Crystal & Space group & System & Theory & Remark & Result & experimental value \\
\hline
3C-CSi & F$\bar{4}$3m & $\mathrm{Rh_{Si}}$, charge-state-specific ground-state geometry & DD-r²SCAN & not checked against measurements & trap level E$_{t}$ − E$_{v}$ (0/1+) 1.84 eV; pressure coefficient of the energy separation from the VBM up to the (+1/0) level 6 meV/GPa; rate of change with pressure of E$_{C}$ − E$_{T}$ for the (+1/0) level -8 meV/GPa & - \\
rutile F$_{2}$Mg & - & $\mathrm{Si_{i}}$ & HSE06 hybrid DFT & a lower state may be missing; the host's gap may be too narrow; this method missed its lab check & trap level E$_{t}$ − E$_{v}$ (2+/4+) 4.54 eV; trap depth E$_{c}$ − E$_{t}$ (2+/4+) 4.92 eV; trap level E$_{t}$ − E$_{v}$ (1+/2+) 6.60 eV; trap depth E$_{c}$ − E$_{t}$ (1+/2+) 2.87 eV; trap level E$_{t}$ − E$_{v}$ (0/1+) 6.93 eV; trap depth E$_{c}$ − E$_{t}$ (0/1+) 2.53 eV & - \\
β-N$_{4}$Si$_{3}$ & - & $\mathrm{C_{Si}}$-$\mathrm{P_{Si}}$ complex, charge-state-specific ground-state geometry & r2SCAN meta-GGA & not checked against measurements & trap level E$_{t}$ − E$_{v}$ (1-/0) 3.22 eV; pressure coefficient of the energy separation from the VBM up to the (0/-1) level 13 meV/GPa; rate of change with pressure of E$_{C}$ − E$_{T}$ for the (0/-1) level 1 meV/GPa & - \\
c-Si & - & $\mathrm{W_{i}}$, charge-state-specific ground-state geometry & r2SCAN meta-GGA & - & trap level E$_{t}$ − E$_{v}$ (0/1+) 0.13 eV; pressure coefficient of the energy separation from the VBM up to the (+1/0) level -14 meV/GPa; rate of change with pressure of E$_{C}$ − E$_{T}$ for the (+1/0) level -4 meV/GPa & Si (Fd-3m): defect level above the valence band 0.4 eV (for W, donor, interstitial W, DLTS) \\